Simulation summary

[DFT (r2SCAN)] Sc₄GeSeS₂ (P2/m): elastic constant (C46) = 18.9 GPa